Computed values

| Compound | Space group | Theory | Result |
|---|---|---|---|
| orthorhombic Ca$_{5}$Mn$_{3}$O$_{8}$ | F222 | HSE06 | calculated minimum direct band gap 4.31 eV |
| tetragonal YCr$_{4}$Al$_{8}$ | I4/mmm | PBE | crystal density 4.13 g cm⁻³; energy above the convex hull of competing phases 3 meV atom⁻¹; crystal binding energy relative to isolated atoms 3.94 eV atom⁻¹; Fermi-level density of states 0.48 per eV per atom |